Within HSE06, Ag4TiTe2S2 [C2] is found to have a theoretical density of 5.665 g/cc, an average nearest-neighbor distance of 2.503 Å, a unit-cell edge length a of 13.33 Å, a b lattice parameter of 6.269 Å, a lattice constant c of 6.250 Å and a conventional unit-cell parameter β of 116.3 °.
Within HSE06, CdAuAgSiS4 [I-4] is found to have a theoretical density of 5.356 g/cc, an average nearest-neighbor distance of 2.294 Å, a unit-cell edge length a of 5.575 Å, a lattice constant c of 11.44 Å, an average distance between Ag and its 4 nearest neighbours of 2.556 Å and an average distance between Au and its 4 nearest neighbours of 2.521 Å.
Experiment gives Cs2Se (phase not stated) a density of 4.39 g/cm³ (pycnometric). Within r2SCAN, Cs2Se [Fm-3m] is found to have a theoretical density of 3.795 g/cc, an average nearest-neighbor distance of 3.659 Å, a unit-cell edge length a of 8.450 Å and an average Se-site bond length (8 nearest neighbors) of 3.659 Å.
In experiments on TiSeTe (CdI2 type, P-3m1), the density is 5.79 g/cm³ (X-ray diffraction). TiSeTe [F-43m] was studied in r2SCAN, where its theoretical density equals 5.447 g/cc, its average nearest-neighbor distance equals 2.635 Å, its unit-cell edge length a equals 10.75 Å and its average Ti-site bond length (6 nearest neighbors) equals 2.673 Å.
Within HSE06, AuMgO2 [C2/m] is found to have a theoretical density of 8.673 g/cc, an average nearest-neighbor distance of 2.082 Å, a unit-cell edge length a of 6.515 Å, a b lattice parameter of 9.143 Å, a lattice constant c of 3.256 Å and a conventional unit-cell parameter β of 90.23 °.
ordered ZnS0.5Se0.5 [I-42d] was studied in r2SCAN, where its theoretical density equals 4.760 g/cc, its average nearest-neighbor distance equals 2.368 Å, its unit-cell edge length a equals 5.527 Å, its lattice constant c equals 11.04 Å and its average distance between Zn and its 4 nearest neighbours equals 2.394 Å.
MoTi4 [C2/m] was studied in r2SCAN, where its theoretical density equals 5.714 g/cc, its average nearest-neighbor distance equals 2.622 Å, its unit-cell edge length a equals 13.15 Å, its b lattice parameter equals 4.515 Å, its lattice constant c equals 2.872 Å and its conventional unit-cell parameter β equals 101.5 °.
LiPt2Ru [P4/mmm] was studied in r2SCAN, where its theoretical density equals 14.54 g/cc, its average nearest-neighbor distance equals 2.697 Å, its unit-cell edge length a equals 2.716 Å, its lattice constant c equals 7.713 Å and its average Li-site bond length (12 nearest neighbors) equals 2.740 Å.
Within r2SCAN, ordered BaTe0.75S0.25 [Pm-3m] is found to have a theoretical density of 4.811 g/cc, an average nearest-neighbor distance of 3.465 Å, a unit-cell edge length a of 6.930 Å and an average S-site bond length (6 nearest neighbors) of 3.465 Å.
Within r2SCAN, CoZnB [P4/nmm] is found to have a theoretical density of 7.361 g/cc, an average nearest-neighbor distance of 2.084 Å, a unit-cell edge length a of 3.437 Å, a lattice constant c of 5.161 Å and an average Zn-site bond length (14 nearest neighbors) of 2.632 Å.
Sn3Ge3S3Te2Se [Cm] was studied in r2SCAN, where its theoretical density equals 5.272 g/cc, its average nearest-neighbor distance equals 2.650 Å, its unit-cell edge length a equals 7.057 Å, its b lattice parameter equals 12.25 Å, its lattice constant c equals 7.693 Å and its conventional unit-cell parameter β equals 107.9 °.
Li2Ag3NaSb2 [P3m1] was studied in r2SCAN, where its theoretical density equals 5.941 g/cc, its average nearest-neighbor distance equals 2.801 Å, its unit-cell edge length a equals 4.754 Å, its lattice constant c equals 8.626 Å, its average distance between Na and its 11 nearest neighbours equals 3.182 Å and its average distance between Ag and its 11 nearest neighbours equals 3.026 Å.
NbTiLa2Ge2 [P-4m2] was studied in r2SCAN, where its theoretical density equals 6.566 g/cc, its average nearest-neighbor distance equals 2.860 Å, its unit-cell edge length a equals 4.104 Å, its lattice constant c equals 8.467 Å and its average La-site bond length (9 nearest neighbors) equals 3.362 Å.
FeMgF6 [R-3] (+1.6% biaxial strain in the (0001) plane) was studied in r2SCAN, where its theoretical density equals 3.260 g/cc, its average nearest-neighbor distance equals 1.852 Å, its min. Mg–1NN distance equals 1.985 Å and its maximum first-shell bond length around magnesium equals 1.985 Å.
ordered Mg0.6Hg0.4Te [R3m] was studied in r2SCAN, where its theoretical density equals 5.359 g/cc, its average nearest-neighbor distance equals 2.810 Å, its unit-cell edge length a equals 4.614 Å, its lattice constant c equals 56.07 Å and its average Mg-site bond length (4 nearest neighbors) equals 2.804 Å.
Within PBEsol, La2Gd2ON3 [Pm] is found to have a theoretical density of 8.381 g/cc, an average nearest-neighbor distance of 2.488 Å, a unit-cell edge length a of 6.164 Å, a b lattice parameter of 3.559 Å, a lattice constant c of 6.221 Å and a conventional unit-cell parameter β of 109.2 °.